Calculated properties

NaLiHfWO6 [R3] / revPBE / theoretical bandgap 2.8 eV
TiSiO4 (titanium orthosilicate) [Cmmm], (100) surface, 9.4 Å thick / BLYP / theoretical bandgap 0.6 eV